{"compound": "In-Ga-O in the amorphous phase (In:Ga at. ratio 2:1)", "system": "O atom (bonded to 2 In and 2 Ga at 1.90 to 2.28 Å), sample 8, generated by quenching, no defect introduced", "method": "HSE06 on r2SCAN geometries", "remark": "such values missed their lab check; a learned potential made the glass", "quadrupole coupling C_Q of ¹⁷O [MHz]": -3.74}
{"compound": "amorphous In-Ga-Zn oxide (In:Ga:Zn = 2:1:3)", "system": "O atom (bonded to 2 In and 2 Zn; 3.45 Å from the defect) at interstitial H (charge -1; as a hydroxyl; nearest metals Zn at 2.6 Å, Zn at 2.6 Å, In at 2.6 Å, In at 2.8 Å and In at 2.8 Å)", "method": "LAK on r2SCAN geometries", "remark": "such values missed their lab check; a learned potential made the glass; it may ionize in a larger cell; metals trap two of the electrons, and in HSE06 such forms are almost never as stable as charge +1; includes a lasting rearrangement of the glass; the sign means little, as η is near 1", "quadrupole coupling C_Q of ¹⁷O [MHz]": 1.66}
{"compound": "amorphous In-Ga oxide (In:Ga = 1:5)", "system": "O atom (bonded to 3 Ga; 2.77 Å from the defect) at an O vacancy holding two H (charge 0; as two H on metals; the missing O was bonded to 3 Ga; nearest metals Ga at 1.9 Å, Ga at 2.0 Å, Ga at 2.1 Å, Ga at 3.7 Å and Ga at 3.9 Å)", "method": "r²SCAN", "remark": "such values missed their lab check; a learned potential made the glass", "quadrupole coupling C_Q of ¹⁷O [MHz]": 7.08, "field-gradient asymmetry η": 0.58}
{"compound": "In-Zn-O in the amorphous phase (In:Zn at. ratio 1:3)", "system": "O atom (bonded to 1 In and 3 Zn; 3.79 Å from the defect) at an O vacancy (charge 0; the missing O was bonded to 4 Zn; nearest metals Zn at 1.6 Å, Zn at 1.8 Å, Zn at 1.9 Å, Zn at 2.1 Å and Zn at 3.5 Å)", "method": "LAK on r2SCAN geometries", "remark": "such values missed their lab check; a learned potential made the glass; the sign means little, as η is near 1", "quadrupole coupling C_Q of ¹⁷O [MHz]": -2.49}